{"formula": "(2×2)-O_hcp/Ru(0001) at θ_O = 0.25", "case": "surface Ru atom (bonded to H, O and 9 Ru; 1.1 Å below the adsorbate-free surface's top heavy atom) beside the adsorbed product of the step H2O → OH* + H* (H2O dissociates at a bond to H), surface concentration Γ = 0.99 nm⁻²", "xc": "r2SCAN on r2SCAN+rVV10 geometries", "remark": "the product may have lower forms", "ground-state q_Bader(Ru) [e]": 0.28, "q_Bader(Ru) with the core hole (hole charge included) [e]": -0.04}